SiO2 on (001) silicon (model 3), Si dangling bond (backed by three Si, a centre of the Pb family) with added O near the interface, 0.9 Å deep in Si, measured from interface 1 | HSE06 (remark: one site in one model; the site was built around H, so may be tight; a lower structure may be missing; the passivant also bonds to other atoms; includes a wider rearrangement of the stack; its rebonding leaves an atom further out short of a bond; not checked against measurements) | binding energy Eb referenced to an isolated O atom, positive for a bound state, with the defect charge unchanged at 0 7.38 eV | binding energy Eb referenced to an isolated O atom, positive for a bound state, with the defect charge unchanged at -1 7.09 eV | energy required to remove O as a free atom with EF at the center of the Si bandgap 7.38 eV | binding energy relative to an isolated O atom with the Fermi level at the Si conduction band minimum (positive = bound) 7.10 eV
uncoated MgO(100) substrate, ordered monolayer of the thiol C6H6S (R-SH → RS* + H*, R = phenyl, H* on a surface anion), coverage 3.79 molecules nm⁻², 2 per surface cell | optB88-vdW on rev-vdW-DF2 geometries (remark: not checked against measurements; protons moved, so the layer isn't quite the equation's product) | monolayer formation energy per molecule from the uncoated substrate and the vapor (negative values favorable) -1.03 eV
reaction [Ce(H2O)8]³⁺ + C5H7NO4²⁻ ⇌ [Ce(C5H7NO4)(H2O)5]⁺ + 3 H2O in aqueous solution, ligand, in any protonation state: L-glutamate | PBE0-D3(BJ)/SMD//B3LYP-D4 with no outer waters (remark: the same calculation in ωB97M-V/SMD missed its lab check; the method's mean absolute error on like measurements is 10.0 log units) | log₁₀ K_bind (25 °C) 19.4
Ni substituting for Sc at the Σ5 (310)[001] symmetric tilt grain boundary in L12 Al3Sc, 0.95 solute atoms per nm² | RPBE (remark: not checked against measurements) | segregation energy at the most favourable site relative to the corresponding bulk Al3Sc site, negative if bound -0.94 eV
gas-phase dissociation CoCp(PF3)⁺ → CoCp⁺ + PF3 | ωB97M-V//ωB97X-D3(BJ) (remark: not checked against measurements; a ground state's spin is unsure) | D(0 K) 1.20 eV
bare Si0.5Ge0.5(100), with buckled dimers (p(2×2)), C atom (bonded to 2 H and C, and to Ge of the surface) of intact adsorbed C2H4, coverage 0.82 per nm² | r2SCAN ΔSCF on r2SCAN+rVV10 geometries (remark: not checked against measurements; one random arrangement of the alloy) | ΔEB(C 1s) relative to C coordinated by 2 H and one C in C2H4 gas -2.05 eV | initial-state C 1s binding energy shift with respect to C bound to 2 H and another C in gaseous C2H4 0.88 eV | relaxation contribution to the C 1s chemical shift, referenced to carbon bonded to 2 H and one C in the free C2H4 molecule -2.93 eV
HfH3(CH3O) + SiH4 → HfH4 + SiH3OCH3 ligand-exchange transition state in the gas phase, on the singlet potential energy surface | ωB97X-D3(BJ) | modulus of the imaginary frequency ω‡ 284 cm⁻¹ | internuclear distance R(Hf–Si) of the additional bond between the two reactant fragments 3.08 Å | Mayer bond order for the additional inter-reactant Hf-Si bond 0.20 | overall charge on the first reactant's atoms by Hirshfeld (stockholder) partitioning 0.08 e
gaseous NbOBr, name: bromooxoniobium | G0W0@ωB97X-D3(BJ)//ωB97X-D3(BJ) (remark: not checked against measurements) | ionisation energy of occupied level 7, counted from the highest, degenerate levels grouped 12.6 eV | ionisation energy of occupied level 8, counted from the highest, degenerate levels grouped 12.7 eV | ionisation energy of occupied level 9, counted from the highest, degenerate levels grouped 12.9 eV | ionisation energy of occupied level 10, counted from the highest, degenerate levels grouped 23.1 eV | ionisation energy of occupied level 11, counted from the highest, degenerate levels grouped 27.2 eV
bare Ru(0001), ordered monolayer of the phosphonic acid C7H9O3P (R-PO(OH)2 → RPO3H* + ½ H2, R = benzyl) | r2SCAN+rVV10 on rev-vdW-DF2 geometries (remark: this kind of calculation missed its lab check) | grafting density giving the lowest per-molecule energy (of 3.17, 3.97 and 4.54) 3.97 molecules/nm²
initially clean Mo(100) with 1.3 Cl atoms added per nm², recoil ejection of MoCl from the surface, kick along the outward normal to the group MoCl as a whole with ligands that it shared with its neighbours, which has 9 Mo-Mo and 1 Cl-Mo bonds to the surface and whose Mo lies 2.11 Å below the highest atom, 0.79 nm² cell at 0 K | r²SCAN (remark: this method missed its lab check on differences between elements' cohesive energies) | neutral MoCl removal energy at frozen geometry 7.57 eV
antipolar o-ZrO2 (Pbca) with 12.5% Tm cation substitution compensated by 3.12% vacancies on the O sublattice, stress-free, Zr28Tm4O62 SQS supercell, one configuration | PBEsol (remark: not checked against measurements) | minimum pseudocubic lattice parameter 5.076 Å | intermediate pseudocubic lattice constant 5.119 Å | long-axis lattice parameter of the pseudocubic cell 5.243 Å
hydrogenated amorphous SiC with 42 atomic percent hydrogen (simulated as Si40C44H60), reaction Si-H + CH3OH → Si-OCH3 + H2 of one molecule with one Si-H bond, at one 1.5 Å bond picked for a low transition state and for a low product, with the attacked Si bonded to 1 H and 3 C, and the leaving H to 1 Si | r2SCAN on r2SCAN+rVV10 geometries (remark: barely checked against measurements; the glass is a bond-switching model; probably about 0.2 eV too low, to judge by coupled cluster on molecules) | energy of the activated complex relative to the free gas and the bare glass 1.74 eV | Ea (from the molecule's lowest state next to the bond) 1.58 eV